{"compound": "Fe₂BiTiO₆", "space_group": "R3", "method": "DFT-PBEsol", "density of states N(E) averaged over approximately EF ± 0.2 eV [states/eV per atom]": 0.784, "spin polarization around the Fermi energy [%]": 19.40, "largest atomic spin magnetic moment [Bohr magnetons]": 3.614}
{"compound": "Mo₇Ti", "space_group": "P2/m", "method": "LDA (VWN)", "density of states N(E) averaged over approximately EF ± 0.2 eV [states/eV per atom]": 0.553}
{"compound": "MoCoNiCu", "space_group": "I-4m2", "system": "+1.5% shear strain between [110] and [001]", "method": "DFT-PBE", "density of states N(E) averaged over approximately EF ± 0.2 eV [states/eV per atom]": 0.819, "Fermi-surface average of vF [10⁵ m/s]": 2.733, "strain-induced change in total energy [meV/atom]": 0.862, "σ_shear [GPa]": 1.514}
{"compound": "FeCoPd", "space_group": "P3m1", "system": "-2% uniaxial strain along [0001]", "method": "AM05", "density of states N(E) averaged over approximately EF ± 0.2 eV [states/eV per atom]": 1.163, "Fermi-surface average of vF [10⁵ m/s]": 2.447, "spin polarization around the Fermi energy [%]": -70.91, "largest atomic spin magnetic moment [Bohr magnetons]": 2.706}
{"compound": "Sn₂Zn₂Ti₂Zr", "space_group": "Fmmm", "system": "-3% biaxial strain in the (010) plane, other dimensions held", "method": "DFT-PBE", "remark": "doubtful: the average over energy may be far from the value at the Fermi level itself, and can even change the other way", "density of states N(E) averaged over approximately EF ± 0.2 eV [states/eV per atom]": 0.696}
{"compound": "W", "space_group": "Im3̄m", "experiment": "shear modulus = 160.6 GPa (293 K), Young's modulus = 410 GPa (bcc), C11 = 501 GPa (bcc), C12 = 203 GPa (bcc, single crystal)", "method": "DFT (r2SCAN)", "density of states N(E) averaged over approximately EF ± 0.2 eV [states/eV per atom]": 0.388, "Fermi-surface average of vF [10⁵ m/s]": 8.538, "Hill-averaged shear modulus GH [GPa]": 159.3, "Hill-averaged Young's modulus [GPa]": 409.9, "single-crystal elastic constant C11 [GPa]": 547.9, "single-crystal elastic constant C12 [GPa]": 206.1}
{"compound": "NbScC₂", "space_group": "P4/mmm", "method": "DFT-PBE", "density of states N(E) averaged over approximately EF ± 0.2 eV [states/eV per atom]": 0.176, "Fermi-surface average of vF [10⁵ m/s]": 4.637}
{"compound": "Ni₂BaP₂", "space_group": "I4/mmm", "method": "DFT (LDA)", "density of states N(E) averaged over approximately EF ± 0.2 eV [states/eV per atom]": 0.737}
{"compound": "Sb2GaPAs2", "space_group": "Immm", "system": "at 2 GPa", "method": "BLYP", "density of states N(E) averaged over approximately EF ± 0.2 eV [states/eV per atom]": 0.386}
{"compound": "PdMoGe", "space_group": "P6̄2m", "method": "DFT-PBEsol", "density of states N(E) averaged over approximately EF ± 0.2 eV [states/eV per atom]": 0.861}
{"compound": "CuCoSi₄", "space_group": "R3̄m", "system": "+4.5% biaxial strain in the (0001) plane", "method": "WC", "density of states N(E) averaged over approximately EF ± 0.2 eV [states/eV per atom]": 0.311}
{"compound": "GeSb₂Se₂Te₂", "space_group": "R3̄m", "system": "-3% biaxial strain in the (0001) plane", "method": "DFT-PBEsol", "density of states N(E) averaged over approximately EF ± 0.2 eV [states/eV per atom]": 0.247, "strain-induced change in total energy [meV/atom]": 8.403, "average of the two in-plane principal stresses (tension taken as positive) [GPa]": -1.509}